Formula, Symmetry, Functional, Result
SrBiMn2O6, I4mm, r2SCAN+rVV10, mean ε2 of the transitions between bands from 800 to 2500 nm 2.9; mean absorption of a small sphere in water from 700 to 1350 nm 18.3 μm² per μm³; mean absorption of a small sphere in water from 400 to 700 nm 8.0 μm² per μm³
Ir3Si, I4/mcm, DFT (r2SCAN), mean ε2 of the transitions between bands from 800 to 2500 nm 37.9; mean absorption of a small sphere in water from 700 to 1350 nm 3.2 μm² per μm³; mean absorption of a small sphere in water from 400 to 700 nm 7.4 μm² per μm³
Sc4BSe3, R-3m, DFT (r2SCAN), mean ε2 of the transitions between bands from 800 to 2500 nm 22.8; mean absorption of a small sphere in water from 700 to 1350 nm 9.5 μm² per μm³; mean absorption of a small sphere in water from 400 to 700 nm 24.7 μm² per μm³
orthorhombic holmium nickelate, -, DFT (r2SCAN), mean ε2 of the transitions between bands from 800 to 2500 nm 6.0; mean absorption of a small sphere in water from 700 to 1350 nm 13.03 μm² per μm³; mean absorption of a small sphere in water from 400 to 700 nm 16.8 μm² per μm³
Ti3SiN2, P63/mmc, DFT (r2SCAN), mean ε2 of the transitions between bands from 800 to 2500 nm 57.8; mean absorption of a small sphere in water from 700 to 1350 nm 2.71 μm² per μm³; mean absorption of a small sphere in water from 400 to 700 nm 19.3 μm² per μm³
FeB-type MnB, Pnma, DFT (r2SCAN), mean ε2 of the transitions between bands from 800 to 2500 nm 38.9; mean absorption of a small sphere in water from 700 to 1350 nm 3.7 μm² per μm³; mean absorption of a small sphere in water from 400 to 700 nm 14.2 μm² per μm³
hexagonal Sb2Te, -, r2SCAN+D4, mean ε2 of the transitions between bands from 800 to 2500 nm 43.4
MAX-phase Hf2AlC, -, DFT (r2SCAN), mean ε2 of the transitions between bands from 800 to 2500 nm 19.0; mean absorption of a small sphere in water from 700 to 1350 nm 6.2 μm² per μm³; mean absorption of a small sphere in water from 400 to 700 nm 14.9 μm² per μm³
HfTa3N4, Pm-3m, DFT (r2SCAN), mean ε2 of the transitions between bands from 800 to 2500 nm 17.7; mean absorption of a small sphere in water from 700 to 1350 nm 0.46 μm² per μm³; mean absorption of a small sphere in water from 400 to 700 nm 13.5 μm² per μm³
DyTh3Pd12, P-3m1, DFT (r2SCAN), mean ε2 of the transitions between bands from 800 to 2500 nm 13.9; mean absorption of a small sphere in water from 700 to 1350 nm 4.0 μm² per μm³; mean absorption of a small sphere in water from 400 to 700 nm 8.3 μm² per μm³
Sc2SbTe, P63/mmc, DFT (r2SCAN), mean ε2 of the transitions between bands from 800 to 2500 nm 12.7; mean absorption of a small sphere in water from 700 to 1350 nm 8.8 μm² per μm³; mean absorption of a small sphere in water from 400 to 700 nm 13.2 μm² per μm³
Cu6Au5Si, Immm, DFT (r2SCAN), mean ε2 of the transitions between bands from 800 to 2500 nm 48.1; mean absorption of a small sphere in water from 700 to 1350 nm 2.4 μm² per μm³; mean absorption of a small sphere in water from 400 to 700 nm 24.9 μm² per μm³
V5Te8, C2/m, r2SCAN+rVV10, mean ε2 of the transitions between bands from 800 to 2500 nm 12.8; mean absorption of a small sphere in water from 700 to 1350 nm 4.5 μm² per μm³; mean absorption of a small sphere in water from 400 to 700 nm 11.2 μm² per μm³
Ti4SiN2, Cmcm, DFT (r2SCAN), mean ε2 of the transitions between bands from 800 to 2500 nm 40.6; mean absorption of a small sphere in water from 700 to 1350 nm 5.3 μm² per μm³; mean absorption of a small sphere in water from 400 to 700 nm 16.3 μm² per μm³
Ta4MoC4, I4/m, DFT (r2SCAN), mean ε2 of the transitions between bands from 800 to 2500 nm 39.8; mean absorption of a small sphere in water from 700 to 1350 nm 4.3 μm² per μm³; mean absorption of a small sphere in water from 400 to 700 nm 12.9 μm² per μm³
Pd2Al13, I4/m, DFT (r2SCAN), mean ε2 of the transitions between bands from 800 to 2500 nm 95.6; mean absorption of a small sphere in water from 700 to 1350 nm 1.63 μm² per μm³; mean absorption of a small sphere in water from 400 to 700 nm 6.5 μm² per μm³